Task: estimate the ωB97M-V//ωB97X-D3(BJ) result for the reactant complex of the gas-phase protolysis RhCl(CO)2 + HCOOH → Rh(HCOO)(CO)2 + HCl (singlet) (remark: not checked against measurements).
Answer: enthalpy relative to the separated reactants at 298 K -135.8 kJ mol⁻¹

Q: What does ωB97M-V//ωB97X-D3(BJ) give for the post-reaction complex of the gas-phase protolysis Rh(CH2CHCH2)(CO)2 + HCl → RhCl(CO)2 + CH3CHCH2 (multiplicity: singlet) (remark: not checked against measurements)?
A: The enthalpy relative to the separated reactants at 298 K is -90.4 kJ mol⁻¹.

Q: What does r2SCAN-D4//ωB97X-D3(BJ) give for the product complex of the vapor-phase ligand redistribution TiBr4 + AlH3 → TiHBr3 + AlH2Br (multiplicity: singlet) (remark: not checked against measurements)?
A: The enthalpy relative to the separated reactants at 298 K is -75.4 kJ mol⁻¹.

Task: estimate the PW6B95-D3(BJ)//ωB97X-D3(BJ) result for an intermediate of the gas-phase ligand exchange ZnCl2 + Al(C2H5)3 → Zn(C2H5)Cl + Al(C2H5)2Cl (singlet, with both the old and the new bonds) (remark: not checked against measurements).
Answer: enthalpy relative to the separated reactants at 298 K -111.4 kJ mol⁻¹

Task: estimate the PBE0-D3(BJ)//ωB97X-D3(BJ) result for the reactant complex of the gas-phase ligand exchange Al(CH3)2Cl + AlCl3 → Al(CH3)Cl2 + Al(CH3)Cl2 (singlet) (remark: not checked against measurements).
Answer: enthalpy relative to the separated reactants at 298 K -140.3 kJ mol⁻¹

Task: estimate the PBE0-D3(BJ)//ωB97X-D3(BJ) result for the entrance-channel complex of the gas-phase MoO2Cl2 + SiCl3 → MoO2Cl + SiCl4 abstraction (spin-1/2 state) (remark: not checked against measurements).
Answer: enthalpy relative to the separated reactants at 298 K -12.3 kJ mol⁻¹

Q: What does ωB97M-V//ωB97X-D3(BJ) give for the product complex of the gas-phase protolysis MoCp(CO)2(NO) + CH3OH → Mo(CH3O)(CO)2(NO) + CpH (multiplicity: singlet) (remark: not checked against measurements)?
A: The enthalpy relative to the separated reactants at 298 K is 80.4 kJ mol⁻¹.

Q: What does ωB97M-V//ωB97X-D3(BJ) give for the product complex of the gas-phase reaction Ru(dmpd)2 + Si(NH2)4 → Ru(NHSi(NH2)3)(dmpd) + Hdmpd (singlet; second reactant: a molecular model of an amino group; surface modeled: silicon nitride; Hdmpd: 2,4-dimethyl-1,3-pentadiene, dmpd: 2,4-dimethylpentadienyl) (remark: not checked against measurements)?
A: The enthalpy relative to the separated reactants at 298 K is 65.3 kJ mol⁻¹.